Q: What does PET-OMat-S+D3(BJ) (machine-learned potential) give for rhombohedral Bi2Se3 (R-3m) (-1.5% uniaxial strain along [1-100])?
A: The strain energy Es is 0.948 meV atom⁻¹ and the uniaxial stress (tension positive) is -0.714 GPa.

Task: estimate the PET-OMat-S (machine-learned potential) result for Rb3RhO4 (I4/mmm) (-2% uniaxial strain along [100]).
Answer: strain energy Es 1.602 meV atom⁻¹ and uniaxial stress (tension positive) -1.234 GPa

Task: estimate the SevenNet-0 (machine-learned potential) result for ZrRuCo4 (No. 216) ((001) biaxial strain, ε = +2%).
Answer: strain energy Es 6.208 meV atom⁻¹ and average in-plane normal stress (+ tensile, − compressive) 3.796 GPa

Q: What does rVV10 give for C3H3N7O3 (No. 2) ((100) biaxial strain, ε = -1.6%)?
A: The strain energy Es is 0.569 meV atom⁻¹ and the average in-plane normal stress (+ tensile, − compressive) is -0.556 GPa.